| compound | case | method | remark | quadrupole coupling eQVzz/h of ⁶⁹Ga [MHz] | field-gradient asymmetry η | net spin on the atom (in its Voronoi cell) [electrons] | net s spin on the atom (in its PAW sphere) [electrons] | net p spin on the atom (in its PAW sphere) [electrons] | net d spin on the atom (in its PAW sphere) [electrons] |
|---|---|---|---|---|---|---|---|---|---|
| GaN | N-on-Ga antisite defect, charge -2, spin 1, about C1 symmetry, nucleus: Ga with 4 N at 1.91 to 1.93 Å, 2.69 Å from the atom with the most spin | HSE06 hybrid DFT | the state is in doubt; the ground state is unsure | 19.1 | 0.63 | 0.045 | 0.016 | 0.032 | 0.011 |